{"compound": "(100)-oriented W3GeSi5 surface", "space_group": "Fmm2", "system": "slab thickness = 6.8 Å", "method": "PET-OMAD-S (machine-learned potential)", "surface energy [J/m2]": 2.18}